Computed values

When La5Sn2Ge [Pbam] is calculated with r²SCAN, the N(E_F) including spin-orbit coupling is 0.53 per eV per atom. When Ni5Pt4Au [P4/mmm] is calculated with r²SCAN, the Bader partial charge averaged over Ni sites is 0.41 e, the Bader partial charge averaged over Pt sites is -0.43 e and the Bader partial charge averaged over Au sites is -0.34 e.